Computed values

## Ir3Al4 intermetallic in R-3m, (0001) face, slab thickness = 13.5 Å
HSE06 results
electron work function: 4.6 eV

## Sc4La2Ge3O2(101) surface in I4/mmm, slab thickness = 4.2 Å
LDA results
electron work function: 2.7 eV

## Pt2Ga2Al intermetallic in P-3m1, (0001) face, slab thickness = 10.3 Å
MS-PBEl results
electron work function: 4.3 eV

## Nb2Ti4CN5(100) surface in C2/m, slab thickness = 9.1 Å
r²SCAN results
electron work function: 3.1 eV